Ca2ZnAs2 (Cmc21, orthorhombic) by GGA-PBEsol => hole mass (harmonic mean over directions) 0.258 m_e, shear modulus (Hill average) 31.96 GPa, Young's modulus (Hill average) 79.40 GPa, highest zone-centre vibration of the computed cell 258.4 cm⁻¹, Poisson's ratio (Hill average) 0.242, longitudinal speed of sound in a polycrystal 4.694 km/s
CdI2-type HfSe2, +1.5% shear strain between [1-100] and [0001] by r2SCAN+D3(BJ) (remark: without LO-TO splitting) => highest zone-center phonon frequency 222 cm-1
zinc-blende BeS (F-43m, cubic) by RPA@r2SCAN => formation energy -1.40 eV/atom; vs measured: formation enthalpy = -56 kcal/mol (zincblende, 298.15 K, solution calorimetry)
Te2O3F2 (P-1, triclinic), +2% biaxial strain in the (001) plane by r2SCAN+D4 => energy relative to the unstrained cell 2.374 meV/atom, mean in-plane stress, positive in tension 1.240 GPa